AgNbO3 in Cmcm / r²SCAN (remark: has imaginary modes; without LO-TO splitting) / highest zone-center phonon frequency: 889 cm-1